First-principles data

When trigonal PbHg2Hf3Sc3B8N (space group #157) is calculated with DFT (r2SCAN), the formation energy ΔEcp relative to the most competing phases is 73 meV/atom, the cohesive energy (E_coh) is 5.88 eV atom⁻¹ and the density of states at the Fermi level is 0.24 per eV per atom.
When Ni7RhAs7Se8S (space group P1) is calculated with DFT (r2SCAN), the formation energy ΔEcp relative to the most competing phases is 27 meV/atom and the density of states at the Fermi level is 0.41 per eV per atom.
We ran DFT (r2SCAN) on rhombohedral intermetallic MgCu3 (space group #166) and found that its formation energy ΔEcp relative to the most competing phases is 32 meV/atom and its density of states at the Fermi level is 0.32 per eV per atom.
We ran DFT (r2SCAN) on NaTi3ReRu2AlBi (space group I-4m2) (remark: with spin-orbit coupling) and found that its formation energy ΔEcp relative to the most competing phases is 72 meV/atom.
When monoclinic AgBi23Al8O48 (silver bismuth aluminum oxide) (space group #6) is calculated with r²SCANh (remark: with spin-orbit coupling), the formation energy ΔEcp relative to the most competing phases is 116 meV/atom.
We ran DFT (r2SCAN) on triclinic Si39BC39As (space group #1) and found that its formation energy ΔEcp relative to the most competing phases is 38 meV/atom.
When orthorhombic Al12Cd4BaSe9S12 (space group #35) is calculated with r²SCAN+rVV10, the formation energy ΔEcp relative to the most competing phases is 48 meV/atom.
We ran DFT (r2SCAN) on tetragonal Ni11Ru11Al20Te2 (nickel ruthenium aluminum telluride) (space group #115) and found that its formation energy ΔEcp relative to the most competing phases is 37 meV/atom and its density of states at the Fermi level is 0.24 per eV per atom.
When monoclinic ZnBi2PbLi8O12 (space group #3) is calculated with DFT (r2SCAN), the formation energy ΔEcp relative to the most competing phases is 17 meV/atom.
We ran DFT (r2SCAN) on monoclinic intermetallic Fe7Pd3 (space group #12) and found that its formation energy ΔEcp relative to the most competing phases is 32 meV/atom and its density of states at the Fermi level is 0.67 per eV per atom.
We ran r²SCAN0 on triclinic Ba24HgZr5O36 (barium mercury zirconium oxide) (space group #2) and found that its formation energy ΔEcp relative to the most competing phases is 76 meV/atom.
We ran r²SCAN+U on Fe8TiO14 (space group R3) and found that its formation energy ΔEcp relative to the most competing phases is 26 meV/atom.
When triclinic SnCd7BeSi7As12P4 (space group #1) is calculated with B3LYP, the formation energy ΔEcp relative to the most competing phases is 40 meV/atom.
We ran r²SCAN+rVV10 on trigonal Al2Cd2LiNaF12 (space group #149) and found that its formation energy ΔEcp relative to the most competing phases is 41 meV/atom.
We ran DFT (r2SCAN) on rhombohedral Zr5CN4 (space group #166) and found that its formation energy ΔEcp relative to the most competing phases is 16 meV/atom, its cohesive energy (E_coh) is 7.28 eV atom⁻¹ and its density of states at the Fermi level is 0.29 per eV per atom.
We ran DFT (r2SCAN) on hexagonal Al7Th6CsGe2Si9 (space group #187) and found that its formation energy ΔEcp relative to the most competing phases is -6 meV/atom, its cohesive energy (E_coh) is 4.94 eV atom⁻¹ and its density of states at the Fermi level is 0.41 per eV per atom.
We ran rev-vdW-DF2 on trigonal BiSI (bismuth thioiodide) (space group #164) (remark: with spin-orbit coupling) and found that its formation energy ΔEcp relative to the most competing phases is 36 meV/atom.
When tetragonal Ir4Ru4LaSr2CsSi4As4 (space group #99) is calculated with DFT (r2SCAN), the formation energy ΔEcp relative to the most competing phases is 52 meV/atom, the cohesive energy (E_coh) is 5.41 eV atom⁻¹ and the density of states at the Fermi level is 0.56 per eV per atom.
We ran DFT (r2SCAN) on rhombohedral Pb2GaTaO6 (lead gallium tantalum oxide) (space group #146) (remark: with spin-orbit coupling) and found that its formation energy ΔEcp relative to the most competing phases is 59 meV/atom.
We ran DFT (r2SCAN) on Mg2V4B9 (space group R-3m) and found that its formation energy ΔEcp relative to the most competing phases is 26 meV/atom and its density of states at the Fermi level is 0.41 per eV per atom.
When rhombohedral Sn2In3Cu3Pt2Hf5 (space group #160) is calculated with r²SCAN+rVV10, the formation energy ΔEcp relative to the most competing phases is 34 meV/atom.
We ran PBE0 on triclinic Ba31O31HBr (space group #1) and found that its formation energy ΔEcp relative to the most competing phases is 23 meV/atom.
When tetragonal intermetallic HfPd2Zn (space group #139) is calculated with DFT (r2SCAN), the formation energy ΔEcp relative to the most competing phases is -1 meV/atom and the density of states at the Fermi level is 0.27 per eV per atom.
We ran DFT (r2SCAN) on monoclinic NbZr16Hf3Zn19N40 (space group #8) and found that its formation energy ΔEcp relative to the most competing phases is 38 meV/atom and its density of states at the Fermi level is 0.14 per eV per atom.